SnSSe (space group P63mc), sheet, 1 layer | r2SCAN+D3(BJ) (remark: doubtful) | ionization energy: 6.6 eV